Benchmark for YMo2Al4 (I4/mmm)

Lattice constant c. In the lab it is 5.331 Å (YbMo2Al4 type). Calculations give 5.334 Å with r2SCAN.

Lattice constant a. In the lab it is 6.748 Å (YbMo2Al4 type). Calculations give 6.719 Å with r2SCAN.